Simulation summary

## Zr adatom on free-standing 1L 1H-MoS2 with one V_Mo point defect
RPBE on r²SCAN+rVV10 geometries results
remark: the same calculation in r2SCAN+rVV10 missed its lab check
binding strength at the deepest site, measured from the isolated atom (positive if bound): 12.64 eV
relative energy of the deepest site (zero: adatom on pristine sheet): -10.12 eV